Computed values

crystal, space group, method, result
Ca2IrInC, P4/mmm, DFT (r2SCAN), ε2 at 3 eV excluding the intraband (Drude) term 7.2; ε2 at 5 eV excluding the intraband (Drude) term 4.7
CaMg2Zn6, Immm, DFT (r2SCAN), ε2 at 0.5 eV excluding the intraband (Drude) term 57; ε2 at 0.75 eV excluding the intraband (Drude) term 66; ε2 at 1 eV excluding the intraband (Drude) term 51; ε2 at 1.25 eV excluding the intraband (Drude) term 44; ε2 at 1.5 eV excluding the intraband (Drude) term 39; ε2 at 2 eV excluding the intraband (Drude) term 22
La2Ni3AuSn4, P-4m2, DFT (r2SCAN), ε2 at 0.5 eV excluding the intraband (Drude) term 47; ε2 at 0.75 eV excluding the intraband (Drude) term 33; ε2 at 1 eV excluding the intraband (Drude) term 23; ε2 at 1.25 eV excluding the intraband (Drude) term 17; ε2 at 1.5 eV excluding the intraband (Drude) term 17; ε2 at 2 eV excluding the intraband (Drude) term 15
La2MgCu3, P-3m1, DFT (r2SCAN), ε2 at 0.5 eV excluding the intraband (Drude) term 84; ε2 at 0.75 eV excluding the intraband (Drude) term 55; ε2 at 1 eV excluding the intraband (Drude) term 34; ε2 at 1.25 eV excluding the intraband (Drude) term 22; ε2 at 1.5 eV excluding the intraband (Drude) term 21; ε2 at 2 eV excluding the intraband (Drude) term 17